First-principles data

1. β-Si3N4(10-10) substrate with reactive-site densities of 4.5 NH2/nm² and 4.5 NH/nm², reaction N-H* + SiMe3(NMe2) → N-SiMe3* + HNMe2 (first ligand exchange), A = 1.32 nm² per surface cell: r2SCAN+rVV10 (remark: this method missed its lab check on barriers) activation barrier (from the adsorbed state) 1.80 eV, transition-state energy (relative to the separated reactants) 1.09 eV, reverse barrier (from the adsorbed products) 1.61 eV, overall barrier (largest rise from any state to a later one, desorption included) 1.80 eV